1. Cs2TiCl6 (space group Fm-3m): Boltzmann transport with scattering in proportion to the density of states (r2SCAN's bands fitted to HSE06's, with spin-orbit coupling) Seebeck coefficient at 600 K and an electron concentration of 10²¹ cm⁻³ with a scattering rate proportional to the density of states -166 μV/K, thermopower at 600 K for hole doping of 10²¹ cm⁻³ in the DOS scattering model 177 μV/K